First-principles data

KCsSbF6 in No. 156 by DFT (PBEsol) → lowest optical phonon at the zone centre (negative if imaginary) 30.11 cm⁻¹
Rb2PbCd2Te4 in C2/m by r2SCAN meta-GGA (remark: doubtful) → mean electron effective mass 0.38 m_e
gahnite (zinc aluminate), -0.75% axial strain in the [110] direction by r2SCAN meta-GGA → computed smallest direct gap 4.764 eV
Mg5ZnS2Se2Te2 in P1 by DFT-LDA (remark: doubtful: it includes the strain energy of another functional's geometry) → formation energy -1.06 eV/atom